Computed values

According to DFT-r2SCAN, an O atom (bonded to 3 Ga; 3.42 Å from the defect) at an O vacancy (charge +2; the missing O was bonded to 3 Ga; nearest metals Ga at 2.1 Å, Ga at 2.6 Å, Ga at 2.7 Å, Ga at 2.9 Å and Ga at 3.8 Å) in amorphous Ga-Zn oxide (Ga:Zn = 5:1) (remark: not checked against measurements; a learned potential made the glass; includes a lasting rearrangement of the glass; without the cell's charged background, about 0.2 eV higher per unit of positive charge; with the core hole its sign may differ) has an initial-state O 1s binding-energy shift (relative to its element's mean in the defect-free film) of 0.66 eV and an initial-state O 1s binding-energy shift (relative to the same atom without the defect) of 0.43 eV.
At the DFT-r2SCAN level, an O atom (bonded to 1 In and 3 Ga; 2.58 Å from the defect) at an O vacancy holding one H (charge +1; as H on metal; the missing O was bonded to 1 In and 2 Ga; nearest metals Ga at 1.9 Å, Ga at 2.2 Å, In at 2.8 Å, In at 3.4 Å and In at 3.5 Å) in amorphous In-Ga-Zn-O (In:Ga:Zn = 3:1:1) (remark: not checked against measurements; a learned potential made the glass; without the cell's charged background, about 0.2 eV higher per unit of positive charge; with the core hole its sign may differ) shows an initial-state O 1s binding-energy shift (relative to its element's mean in the defect-free film) of 0.00 eV and an initial-state O 1s binding-energy shift (relative to the same atom without the defect) of 0.14 eV.
At the DFT-r2SCAN level, an O atom (bonded to 3 Ga and 1 Zn; 3.01 Å from the defect) at interstitial H (charge +1; as a hydroxyl; nearest metals Ga at 2.4 Å, Zn at 2.7 Å, Ga at 2.8 Å, Zn at 2.8 Å and Ga at 3.4 Å) in amorphous ternary oxide containing gallium and zinc in a mole ratio of 1 to 1 (remark: not checked against measurements; a learned potential made the glass; without the cell's charged background, about 0.2 eV higher per unit of positive charge; with the core hole its sign may differ) shows an initial-state O 1s binding-energy shift (relative to its element's mean in the defect-free film) of 0.42 eV and an initial-state O 1s binding-energy shift (relative to the same atom without the defect) of 0.57 eV.
At the DFT-r2SCAN level, an O atom (bonded to 2 In and 1 Ga; 3.49 Å from the defect) at an O vacancy with one H 2.6 Å away (charge -1; as H on metal; the missing O was bonded to 2 In and 1 Ga; the metals nearest to the vacant site are In at 1.4 Å, In at 1.9 Å, Ga at 2.2 Å, In at 3.4 Å and In at 3.4 Å) in amorphous ternary oxide containing indium and gallium in a mole ratio of 2 to 1 (remark: not checked against measurements; a learned potential made the glass; metals trap two of the electrons, and in HSE06 such forms are almost never as stable as charge +1; without the cell's charged background, about 0.2 eV higher per unit of positive charge; with the core hole its sign may differ) shows an initial-state O 1s binding-energy shift (relative to its element's mean in the defect-free film) of 0.17 eV and an initial-state O 1s binding-energy shift (relative to the same atom without the defect) of 0.11 eV.
According to DFT-r2SCAN, an O atom (bonded to 3 Ga; 2.59 Å from the defect) (the lower in shift of 2 such) at an O vacancy holding one H (charge -1; as H on metal; the missing O was bonded to 3 Ga; nearest metals Ga at 1.9 Å, Ga at 2.0 Å, Ga at 2.2 Å, Ga at 3.0 Å and Ga at 3.2 Å) in amorphous Ga2O3 (remark: not checked against measurements; a learned potential made the glass; metals trap two of the electrons; without the cell's charged background, about 0.2 eV higher per unit of positive charge; with the core hole its sign may differ) has an initial-state O 1s binding-energy shift (relative to its element's mean in the defect-free film) of -0.67 eV and an initial-state O 1s binding-energy shift (relative to the same atom without the defect) of -0.61 eV.
According to DFT-r2SCAN, an O atom (bonded to 1 In, 1 Ga and 1 Zn; 3.76 Å from the defect) at an O vacancy holding one H (charge +1; as H on metal; the missing O was bonded to 1 In, 2 Ga and 1 Zn; nearest metals Ga at 2.0 Å, Zn at 2.1 Å, In at 2.3 Å, Ga at 2.4 Å and Ga at 3.4 Å) in amorphous In-Ga-Zn-O (In:Ga:Zn = 2:3:1) (remark: not checked against measurements; a learned potential made the glass; includes a lasting rearrangement of the glass; without the cell's charged background, about 0.2 eV higher per unit of positive charge; with the core hole its sign may differ) has an initial-state O 1s binding-energy shift (relative to its element's mean in the defect-free film) of -0.47 eV and an initial-state O 1s binding-energy shift (relative to the same atom without the defect) of 0.07 eV.
According to DFT-r2SCAN, an O atom (bonded to 1 In and 2 Ga; 2.54 Å from the defect) at an O vacancy (charge +2; the missing O was bonded to 3 In and 1 Ga; nearest metals In at 2.1 Å, Ga at 2.2 Å, In at 2.3 Å, In at 2.6 Å and Ga at 3.4 Å) in amorphous ternary oxide containing indium and gallium in a mole ratio of 1 to 1 (remark: not checked against measurements; a learned potential made the glass; without the cell's charged background, about 0.2 eV higher per unit of positive charge; with the core hole its sign may differ) has an initial-state O 1s binding-energy shift (relative to its element's mean in the defect-free film) of 0.27 eV and an initial-state O 1s binding-energy shift (relative to the same atom without the defect) of 0.46 eV.
At the DFT-r2SCAN level, an O atom (bonded to 1 In, 1 Ga and 2 Zn; 2.85 Å from the defect) at an O vacancy holding two H (charge +2; as one H on metal and a hydroxyl; the missing O was bonded to 1 Ga and 3 Zn; nearest metals Zn at 1.8 Å, Zn at 1.9 Å, Ga at 2.2 Å, Zn at 2.9 Å and Ga at 3.3 Å) in amorphous In-Ga-Zn-O (In:Ga:Zn = 1:3:2) (remark: not checked against measurements; a learned potential made the glass; without the cell's charged background, about 0.2 eV higher per unit of positive charge; with the core hole its sign may differ) shows an initial-state O 1s binding-energy shift (relative to its element's mean in the defect-free film) of -0.12 eV and an initial-state O 1s binding-energy shift (relative to the same atom without the defect) of -0.07 eV.